The (110) face of Y3RhPd2InSn2 [Amm2] (slab thickness = 7.1 Å) was studied in r²SCAN+SOC (remark: doubtful: it includes the strain energy of another functional's geometry), where its surface energy equals 1.39 J/m².